Computed values

compound; case; theory; remark; log10 of the net rate per site in s⁻¹ at 150 °C, for this reaction in the absence of competing ones; log10 of the net rate per site in s⁻¹ at 250 °C, for this reaction in the absence of competing ones; log10 of the net rate per site in s⁻¹ at 350 °C, for this reaction in the absence of competing ones; log10 of the net rate per site in s⁻¹ at 450 °C, for this reaction in the absence of competing ones
methylated amorphous SiO2 (a model of SiOCH), with 2.8 Si-CH3 and 1.4 OH per nm², carrying the product of O-H* + Ru(EtCp)2 → O-Ru(EtCp)* + EtCpH; reaction Ru(EtCp)* + H2 → RuH* + EtCpH, surface cell area 1.45 nm², p = 10 Pa; transition-state theory on r2SCAN+rVV10; "not checked against measurements; a lower path may exist; a spin crossing wasn't calculated; one patch of a glass that a learned potential made; the precursor's own reaction is doubtful; the product can fall back, so it assumes a further step that takes 1 s; the slab may have a lower form"; -26.2; -21.5; -16.7; -13.2